At the optPBE-vdW level, HfO8TiZr2 [P-42m] (+1% (100) biaxial strain) shows an energy relative to the unstrained cell of 2.543 meV/atom and a mean in-plane stress, positive in tension of 3.888 GPa.

According to DFT-PBEsol, Br6MgSn [R-3] (+3% biaxial strain in (0001), no Poisson relaxation) has an energy relative to the unstrained cell of 6.323 meV/atom and a mean in-plane stress, positive in tension of 1.073 GPa.

At the PET-OMat-S (machine-learned potential) level, Co2ZrGe2 [I4/mmm] (-1.6% biaxial strain in the (110) plane) shows an energy relative to the unstrained cell of 7.413 meV/atom and a mean in-plane stress, positive in tension of -5.081 GPa.

According to PBEsol+D3, CaClI [C2/m] (+3% [001] uniaxial strain, lateral dimensions fixed) has an energy relative to the unstrained cell of 3.182 meV/atom and a uniaxial stress, positive in tension of 1.028 GPa.

At the PET-MAD-S 1.6 (machine-learned potential) level, Co2NbRu [P4/mmm] (strained +3% in shear between [001] and [110]) shows an energy relative to the unstrained cell of 5.916 meV/atom and a shear stress of 4.985 GPa.

According to GAM, Al4InP4Sb [R3m] (uniaxial [11-20] strain of +1.5%) has an energy relative to the unstrained cell of 1.754 meV/atom and a uniaxial stress, positive in tension of 1.618 GPa.

According to PET-OMat-S+D3(BJ) (machine-learned potential), β-GaSe (uniaxial [1-100] strain of -0.75%) has an energy relative to the unstrained cell of 0.344 meV/atom and a uniaxial stress, positive in tension of -0.610 GPa.

According to N12, B2NP [P3m1] (+1% (10-10) biaxial strain) has an energy relative to the unstrained cell of 2.879 meV/atom and a mean in-plane stress, positive in tension of 5.673 GPa.